Computed values

At the r2SCAN meta-GGA level, Re₂WC₂ in P6₃/mmc, hexagonal (face: (0 0 1), rich: C) shows a γ_(001) (most stable termination, C-rich limit) of 3.57 J m-2.